Calculated properties

trigonal Ag3AlGa2Se6 (P31m) | PBEsol (remark: doubtful: the cell and its end members may not have kept one structure) | ΔH_mix relative to AgAlSe2 (P3m1) and AgGaSe2 (P3m1) 0.940 meV per atom